Calculated properties

| Crystal | Symmetry | Method | Average Bader volume of Ba [Å^3] | Average Bader volume of Sr [Å^3] | Average Bader volume of Ga [Å^3] |
|---|---|---|---|---|---|
| orthorhombic ordered Ba$_{0.5}$Sr$_{0.5}$Ga | Amm2 | DFT-r2SCAN | 33.5 | 24.9 | 38.2 |